Within r2SCAN, the (110) surface plane of Hf-Zn-Ga compound Hf₃Zn₄Ga₄ (Immm) is found to have a WF of 4.4 eV.